Computed values

Within DFT-LDA, a sheet of TiMoReS6 (Cm) (1 layer) is found to have an electronic DOS in a window of about ±0.2 eV centered on the Fermi energy of 0.229 states/eV per atom.
A zirconium-on-calcium substitution (10-fold site) in Ca₃SiO (No. 74) (1 of 18 replaced) was studied in HSE06 hybrid DFT (remark: doubtful: it includes the strain energy of another functional's geometry), where its substitution energy E_sub equals 1.8 eV.
Within DFT-LDA, a lead-on-lithium substitution (6-fold site) in Li₂MgCoF₆ (No. 146) (1 of 8 replaced) (remark: doubtful: it includes the strain energy of another functional's geometry) is found to have a substitution energy E_sub of 3.7 eV.
Within HSE06 hybrid DFT, a (110) slab of CoPtCu₂ (No. 99) (film thickness 3.8 Å) is found to have an electronic DOS in a window of about ±0.2 eV centered on the Fermi energy of 0.288 states/eV per atom and a largest atomic spin magnetic moment of 2.417 Bohr magnetons.